- Cl$_{2}$F$_{4}$InTl [C2/m]: DFT (PBEsol) (remark: doubtful) static permittivity 9.7
- AgKNbO$_{4}$Rb [I-4]: DFT (PBEsol) static permittivity 7.7
- Ba2AgP [R3m]: DFT (PBEsol) (remark: doubtful) static permittivity 16.8
- Ruddlesden-Popper F$_{7}$K$_{3}$Zn$_{2}$, +1.6% equibiaxial strain in (100): r2SCAN meta-GGA static permittivity 7.9
- LiNOSi [Pmmn]: r2SCAN meta-GGA static permittivity 16.0
- Mg4GaNbO8 [F-43m]: DFT (PBEsol) static permittivity 9.0
- K2Li4LaAcAs4 [C2/m]: r2SCAN meta-GGA static permittivity 18.2
- zinc-blende SZn, [110]–[001] shear strain: +2.25%: r2SCAN meta-GGA static permittivity 8.5 [experiment: unstrained SZn (sphalerite, F-43m): static permittivity 8.3 (at 10^12 Hz)]
- Br$_{4}$I$_{2}$K$_{2}$LiSc [I4/m], ε$_{biax}$ = +1.5% in the (110) plane, all other strains zero: r2SCAN meta-GGA static permittivity 15.8
- LaRhF6 [R-3], on the lattice of YRhF6: DFT (PBEsol) static permittivity 7.0
- BrCl$_{3}$Fr$_{2}$K$_{2}$ [Pm]: r2SCAN meta-GGA static permittivity 5.5
- GaInLi$_{2}$Se$_{4}$ [I-4], [001] axis strained uniaxially by +3%: DFT (PBEsol) static permittivity 9.0
- MgSe$_{7}$Y$_{4}$ [Cm]: DFT (PBEsol) (remark: doubtful) static permittivity 20.4
- La$_{2}$O$_{6}$SnSr [R-3], [11-20] axis strained uniaxially by -3%: r2SCAN meta-GGA static permittivity 21.1
- GeMg$_{4}$N$_{8}$Sn$_{3}$ [P1]: DFT (PBEsol) static permittivity 10.1
- LaO$_{6}$PbSb [P312], ε$_{biax}$ = +2% in the (11-20) plane, all other strains zero: r2SCAN meta-GGA static permittivity 17.0
- AgBeO$_{4}$V [I-4]: r2SCAN meta-GGA static permittivity 8.3
- O$_{3}$PbSn [R-3]: DFT (PBEsol) static permittivity 11.2 [experiment: O3PbSn (phase not stated): static permittivity 12 (ceramic, 293 K, at 1 MHz, high dielectric loss)]
- ZnBeSe2 [I-42d], +3% shear strain between [110] and [001]: r2SCAN meta-GGA static permittivity 8.7
- zinc-blende AlP [F-43m], +1.5% biaxial strain in the (111) plane: DFT (PBEsol) static permittivity 10.7 [experiment: unstrained AlP (zincblende, F-43m): static permittivity 9.8 (298 K)]
- MgO$_{3}$Si perovskite: DFT (PBEsol) static permittivity 17.0 [experiment: MgO3Si (phase not stated): static permittivity 6 (ceramic, at 1 MHz)]
- AgRbS$_{4}$Y$_{2}$ [P-6m2]: DFT (PBEsol) static permittivity 20.1
- MgCd3S4 [R3m]: DFT (PBEsol) static permittivity 8.9
- Na2ZnGeSe4 [Pc]: r2SCAN meta-GGA static permittivity 8.6